Within r2SCAN, NbAs2 (Pa-3) is found to have a DOS within ~0.4 eV of E_F of 1.229 states/eV per atom and a total-energy difference E − E_C2/m of 697.0 meV atom⁻¹.

ordered PtGe0.5Si0.5 (P4/nmm, no. 129) was studied in PBEsol, where its atomic volume equals 15.0 Å³ per atom.

Ti3Nb3CN5 (P3m1) was studied in AM05 (remark: doubtful: it includes the strain energy of another functional's geometry), where its ΔE_f equals -1.35 eV per atom.

Within LDA, USbS (I4/mmm, no. 139) (remark: doubtful: it includes the strain energy of another functional's geometry) is found to have a ΔE_f of -0.85 eV per atom.

RhNiAgTi3 (Amm2, no. 38) (fixed RhNiAgAl3 cell) was studied in r2SCAN, where its mean nearest-neighbour (NN) spacing equals 2.524 Å and its mean distance between the Ti site and its first-shell neighbors equals 2.758 Å.

Mn3Sn2Se2 (R-3m, no. 166) was studied in SevenNet-l3i5 (machine-learned potential) (remark: without LO-TO splitting), where its top zone-centre optical mode equals 420 cm^-1.

zincblende Si0.5Ge0.5 (F-43m, no. 216) (uniaxially strained by +2% along [001], zero transverse strain) was studied in r2SCAN, where its hole eff. mass (directional harmonic avg.) equals 0.153 m0, its strain-induced change in total energy equals 3.693 meV atom⁻¹ and its applied uniaxial stress (σ > 0 for tension) equals 2.898 GPa.

NbW3Mo (Fmm2, no. 42) (+3% [010] uniaxial strain) was studied in r2SCAN, where its lattice parameter along the a axis equals 3.166 Å, its b equals 4.644 Å, its cell parameter along the c axis equals 22.36 Å, its mass density equals 14.96 g/cc, its mean nearest-neighbour (NN) spacing equals 2.719 Å and its smallest first-neighbour distance of molybdenum equals 2.698 Å.